rhombohedral Mg4RhPd2Au (R-3m)
functional: DFT (r2SCAN)
average volume per atom: 15.8 Å³/atom

monoclinic Al4NP2As (Pm)
functional: DFT (PBEsol)
average volume per atom: 17.9 Å³/atom

LiAgCu (P3m1)
functional: DFT-LDA
average volume per atom: 13.5 Å³/atom

cubic Mn2FeSn (F-43m)
functional: DFT (r2SCAN)
average volume per atom: 14.9 Å³/atom